First-principles data

RuAl (Pm-3m), slip by [001] on (110), under 3% compressive strain along the plane's normal, counting the work against that constant stress by LDA on r2SCAN geometries (remark: not checked against measurements) → unstable stacking fault energy (relaxed only along the normal) 1602 mJ/m²
InGaZnO4 quenched into the amorphous state at 3 K ps⁻¹, Zn atom (bonded to 4 O at 1.88 to 2.01 Å), defect-free, melt-quenched sample 8 by r2SCAN with semicore states (remark: such values missed their lab check; a learned potential made the glass) → quadrupole coupling C_Q of ⁶⁷Zn 21.9 MHz
bare Ru(0001) compared with β-Si3N4(0001) terminated by 6.0 OH and 6.0 NH groups per nm², initial uptake of tricarbonyl(trimethylenemethane)ruthenium after the inhibitor bis(dimethylamino)dimethylsilane (100 Pa; a full layer wherever it stays), P_prec = 10 Pa by transition-state theory on rev-vdW-DF2//r2SCAN+rVV10 (no better than guessing on published processes) (remark: this method missed its lab check on sticking probabilities; first steps on ideal surfaces, not a film's selectivity; the slab has a lower form; this approach missed its lab check on selectivity; uptake on Ru(0001) may be too high; uptake on hydroxylated Si3N4 may be too high) → log10 of the uptake rate on Ru(0001) over that on hydroxylated Si3N4 (150 °C) 2.4
reaction in water of the OH⁻ anion with the silicon nitride model compound Si(NHSiH3)2(NH2)-NHSiH3 to break the Si–N bond, 3 extra explicit H2O, [etchant] = 1 M, associative pathway by ωB97M-V/SMD//B3LYP-D4 (remark: this method missed its lab check; in ωB97M-V/SMD it lies below a neighboring minimum, so is no barrier from that side) → Gibbs energy of the third transition state relative to the separated reactants (Si-N breaks, 25 °C) 48.5 kJ/mol
diamond cubic silicon, substitutional S neighboring Cl in an interstitial position, net spin moment: 0 μB for charge +1, 1 μB for charge 0 by r2SCAN meta-GGA (remark: it has rearranged away from the named sites; this method missed its lab check) → transition level above valence band (+1/0) 0.65 eV, transition level below conduction band (+1/0) 0.12 eV
Cu atom inserted into amorphous LaAlO3, net charge 0, mean of per-cell minimum-energy sites by r2SCAN meta-GGA (remark: this method missed its lab check; a learned potential made the glass; charge or spin leaves the guest in some cells) → distance from Cu to its nearest atom 1.85 Å
N-for-O substitution in the TaN(001)/a-Al2O3/TaN(001) stack (excess O: 4.8 nm⁻²), 2.1 Å from the terminating plane of the electrode at interface 1, local bonding 2 Al + 1 Ta, density per area 8.0×10¹³ cm⁻² by LAK (remark: one site in one model; only its sign was checked against measurements) → shift of the electron barrier (positive if the effective work function rises) 0.04 eV
zirconium (P6_3/mmc, no. 194), Sc substituting for Zr at the I2 intrinsic stacking fault on (0001) by r2SCAN meta-GGA → distance from Sc to its nearest atom (on the site nearest the fault plane) 3.201 Å, distance from Sc to its nearest atom (far from the fault) 3.188 Å, relaxation volume (far from the fault) 0.2 Å³
neutral Ag atom interacting with a second neutral Ag atom in vacuum, most stable electronic state found within the spin-unrestricted approach by scalar-relativistic r2SCAN → net number of unpaired spins (0.8 Å apart) 0.00, net number of unpaired spins (0.9 Å apart) 0.00, net number of unpaired spins (1 Å apart) 4, net number of unpaired spins (1.1 Å apart) 2, net number of unpaired spins (1.2 Å apart) 2, net number of unpaired spins (1.3 Å apart) 0.00
amorphous Ga-Zn mixed oxide with a molar Ga-to-Zn ratio of 1:2, O atom (bonded to 2 Ga and 2 Zn; 3.49 Å from the defect) at interstitial H (charge +1; as a hydroxyl; nearest metals Zn at 2.3 Å, Ga at 2.4 Å, Ga at 2.8 Å, Zn at 3.0 Å and Zn at 3.1 Å) by HSE06 on r2SCAN geometries (remark: such values missed their lab check; a learned potential made the glass; includes a lasting rearrangement of the glass) → quadrupole coupling C_Q of ¹⁷O 4.00 MHz
amorphous In-Ga-Zn oxide (In:Ga:Zn = 1:1:4), Zn atom (bonded to 5 O; 3.67 Å from the defect) at an O vacancy holding one H (charge +1; as H on metal; the missing O was bonded to 2 Ga and 1 Zn; nearest metals Zn at 1.9 Å, Ga at 1.9 Å, Ga at 1.9 Å, Ga at 3.2 Å and Ga at 3.4 Å) by r2SCAN meta-GGA (remark: not checked against measurements; a learned potential made the glass; without the cell's charged background, about 0.2 eV higher per unit of positive charge; with the core hole its sign may differ) → initial-state Zn 1s binding-energy shift (relative to its element's mean in the defect-free film) -0.41 eV, initial-state Zn 1s binding-energy shift (relative to the same atom without the defect) 0.04 eV
the (21-31) twin boundary in hcp Ru by RPBE (remark: the same calculation in r2SCAN missed its lab check) → grain boundary energy 1.805 J/m²